DFT-r2SCAN run on SnSbO₄ (Cmmm) finished: electron band mass = 0.71 m₀
DFT-r2SCAN run on ordered Mg₀.₅Zn₀.₅O (R3̄m) finished: electron band mass = 0.48 m₀
DFT-r2SCAN run on Cu₂InBS₄ (I4̄) finished: electron band mass = 0.25 m₀
DFT-r2SCAN run on GdCu3(OH)6Cl3 (P-3m1) finished: electron band mass = 22.00 m₀
DFT-r2SCAN run on KBaPaO₄ (I4mm) finished: electron band mass = 38.00 m₀
DFT-r2SCAN run on K₃VO(CO₃)(O₂)₂ (Cm) finished: electron band mass = 15.00 m₀
DFT-r2SCAN run on Ca₂Pd₃O₈ (C2/m) finished: electron band mass = 2.10 m₀
r²SCAN+U run on MnF₃ (P2₁/c) finished: electron band mass = 2.50 m₀
r²SCAN+U run on SrMoF₅ (C2/c) finished: electron band mass = 2.70 m₀
r²SCAN+U run on SrMgV(PO4)2 (P-1) finished: electron band mass = 0.51 m₀
r²SCAN+rVV10 run on C₁₄H₉ClN₂ (P2₁) finished: electron band mass = 12.00 m₀
r²SCAN+rVV10 run on BiInSe (Pnma) finished: electron band mass = 0.13 m₀
r²SCAN+rVV10 run on Y₂TeS₂ (P3̄m1) finished: electron band mass = 0.65 m₀
r²SCAN+rVV10 run on CdS6I2 (C2/m) finished: electron band mass = 0.64 m₀
DFT-r2SCAN run on Suzuki-type Li₆MgCl₈ finished: electron band mass = 0.44 m₀
r²SCAN+rVV10 run on C₈H₈BrClO (P2₁/c) finished: electron band mass = 2.70 m₀
r²SCAN+rVV10 run on CsKBe₂Cl₆ (C2/c) finished: electron band mass = 0.52 m₀
r²SCAN+rVV10 run on VTeI (P2₁/m) finished: electron band mass = 4.10 m₀
DFT-r2SCAN run on K₃CdPu₂O₉ (P3̄m1) finished: electron band mass = 5.50 m₀
r²SCAN+rVV10 run on InF (P6₃/m) finished: electron band mass = 0.34 m₀
r²SCAN+rVV10 run on Li₂MgHgI₆ (R3) finished: electron band mass = 1.10 m₀
DFT-r2SCAN run on YNbPd₂Sn₂ (Pmn2₁) finished: electron band mass = 0.78 m₀
r²SCAN+rVV10 run on RbTlS (P3m1) finished: electron band mass = 0.31 m₀
DFT-r2SCAN run on SiO₂ (I4̄) finished: electron band mass = 0.58 m₀ [experimental value: SiO2 (amorphous): electron mass = 0.5 m_e (film, tunnelling effective mass, thermally grown thin oxide, Fowler-Nordheim tunnelling)]